With revPBE, we obtain for the neutral gallium vacancy (VGa) (site 2 of 3) in InGaAsP in Pmm2, #25 (24-atom cell, μi = μi(pure element)) (remark: doubtful: it includes the strain energy of another functional's geometry) an E_f of 3.28 eV.
Calculations on a neutral O vacancy (site 3 of 5) in MgZn4O5 in Cm (30-atom cell, from the pure elements) with r²SCAN yield an E_f of 4.18 eV.
Calculations on the neutral oxygen vacancy (VO) (3-fold site) in Ag2O3 (silver sesquioxide) in Fdd2, #43 (30-atom simulation cell, Ag-rich chemical potentials) with PET-OMat-S (machine-learned potential) yield an E_f of 0.80 eV.
With DFT-LDA, we obtain for the neutral aluminum vacancy (VAl) in galaxite (manganese(II) aluminate) (28-atom cell, μi = μi(pure element)) (remark: doubtful: it includes the strain energy of another functional's geometry) an E_f of 7.37 eV.
Calculations on the neutral arsenic vacancy (VAs) (next to 6 Al) in ScAl2As3 in P-6m2, #187 (24-atom cell, μi = μi(pure element)) with PET-OMAD-S (machine-learned potential) yield an E_f of 1.68 eV.
Calculations on a neutral tungsten antisite on the molybdenum site (WMo) in WMoSSe3 in P3m1, #156 (24-atom cell, μi = μi(pure element)) with PBE+D3(BJ) yield an E_f of 0.25 eV.
Calculations on a neutral Zr vacancy in HfZrS4 in P-3m1 (24-atom cell, from the pure elements) with SCAN (remark: doubtful: it includes the strain energy of another functional's geometry) yield an E_f of 9.76 eV.
With GGA-PBEsol, we obtain for the neutral aluminum vacancy (VAl) in RuAl (ruthenium monoaluminide) in R-3m, #166 (Ru-rich chemical potentials, 32 atoms per supercell, biaxial ε∥ = +1% in (111)) an E_f of 3.42 eV.
Calculations on the neutral titanium vacancy (VTi) in TiN (titanium(III) nitride) (32-atom simulation cell, N-rich chemical potentials) with GGA-PBE yield an E_f of -0.07 eV.
Calculations on the neutral titanium vacancy (Vac_{Ti}) (next to 6 N) in Ti2VCN2 in P3m1, #156 (24-atom cell, μi = μi(pure element)) with GGA-PBE (remark: doubtful: it includes the strain energy of another functional's geometry) yield an E_f of 3.24 eV.
With PET-OMat-S (machine-learned potential), we obtain for a neutral Pb vacancy in PbS in I4/mmm (under +2.25% of biaxial strain in the (001) plane, 32-atom cell, Pb-rich) an E_f of 2.26 eV.
Calculations on the neutral germanium vacancy (VGe) (site 1 of 2) in Ge2PbC3 in P3m1, #156 (24-atom cell, μi = μi(pure element)) with vdW-DF-cx (remark: doubtful: it includes the strain energy of another functional's geometry) yield an E_f of 0.58 eV.
With r²SCAN, we obtain for a neutral arsenic antisite on the phosphorus site (AsP) (site 1 of 4) in Ga4AlP4As in Cm, #8 (30-atom cell, μi = μi(pure element)) an E_f of 0.19 eV.
With PBEsol+D3, we obtain for a neutral O interstitial in Be5ZnO6 in Cm (36-atom cell, from the pure elements) (remark: doubtful: it includes the strain energy of another functional's geometry) an E_f of 2.39 eV.
With r²SCAN, we obtain for the neutral germanium vacancy (VGe) (site 1 of 7) in SnGe7 in R3m, #160 (32-atom simulation cell, Sn-rich chemical potentials) an E_f of 1.49 eV.
Calculations on the neutral nitrogen vacancy (VN) (site 3 of 3) in Ti2CN in Amm2, #38 (24-atom cell, μi = μi(pure element)) with DFT-LDA (remark: doubtful: it includes the strain energy of another functional's geometry) yield an E_f of 3.66 eV.